Computed values

1. monoclinic ZrO2(010) sandwiched between TiN(001) electrodes, Zr atom (bonded to 6 O at 1.99 to 2.35 Å and 1 N at 2.62 Å; 2.7 Å into the monoclinic ZrO2(010) from the electrode's outer plane) in a stack: LAK ΔSCF on r²SCAN geometries (remark: atoms' shifts narrowly missed their lab check; one small model of the interface; the stack has a lower, rebuilt form; the stack's own moments are left out; a final state screened by an electron from the metal, up to 1 eV under the poorly screened one; the oxide's binding energies are probably too high) EB^F(Zr 3d, solid) − EB^V(Zr 3d, ZrF4 gas) -8.79 eV